First-principles data

r2SCAN+rVV10 gives rhombohedral Al₄C₃ (0001) with a tetragonal TaO₂ (100) overlayer (remark: this method failed a lab check: work of separation) an ideal work of separation (W_sep) of 1.07 J m-2.